DFT results

With r²SCAN molecular dynamics, we obtain for the recoil ejection of Si(OH) from the surface of amorphous SiO2 with 1.4 free OH per nm² (kick along the outward normal to the group Si(OH) as a whole, which has 3 Si-O bonds to the surface and whose Si lies 1.05 Å below the highest atom, 1.45 nm² cell at 0 K, one trajectory after a recoil of 20.29 eV, the departing fragment being the kicked atoms with any ligands that hung on them, less any that have broken away) (remark: a learned potential made the glass) a backward pull on the departing fragment at 90.88 fs of -0.59 eV/Å and a backward pull on the departing fragment at 126.61 fs of 1.83 eV/Å.
Calculations on the recoil ejection of HfCl from the surface of Cl-substituted a-HfO<sub>2</sub> that started with 6.7 OH per nm², with 3.3 Cl per nm² replacing OH (one trajectory at a recoil energy of 14.33 eV, collective outward-normal kick to HfCl including bridging ligands, 5 Hf-O, 1 Hf-Cl and 1 Cl-Hf surface bonds, Hf 3.39 Å below the highest atom, 1.19 nm² cell, 0 K, departing species defined as the kicked atoms and any ligands hanging on them, excluding any that split off) with r²SCAN molecular dynamics (remark: may be off, as the trajectory didn't conserve energy well; a learned potential made the glass) yield a backward pull on the departing fragment at 178.3 fs of 1.78 eV/Å, a backward pull on the departing fragment at 232.09 fs of 2.21 eV/Å, a backward pull on the departing fragment at 352.27 fs of -2.03 eV/Å, a backward pull on the departing fragment at 460.23 fs of -0.78 eV/Å and a backward pull on the departing fragment at 549.28 fs of -1.01 eV/Å.
Calculations on the recoil ejection of Al from the surface of fluorinated α-Al2O3(0001), with 15.3 bridging F per nm² (kick along the outward normal to the Al atom, which has 6 Al-O bonds to the surface and lies 2.89 Å below the highest atom, 1.37 nm² cell at 0 K, one trajectory after a recoil of 16.96 eV, the departing fragment being the kicked atoms with any ligands that hung on them, less any that have broken away) with r²SCAN molecular dynamics yield a backward pull on the departing fragment at 4.99 fs of 5.56 eV/Å, a backward pull on the departing fragment at 10.42 fs of 3.07 eV/Å, a backward pull on the departing fragment at 15.25 fs of 2.89 eV/Å, a backward pull on the departing fragment at 21.46 fs of 4.89 eV/Å, a backward pull on the departing fragment at 28.59 fs of 7.33 eV/Å and a backward pull on the departing fragment at 36.37 fs of 5.35 eV/Å.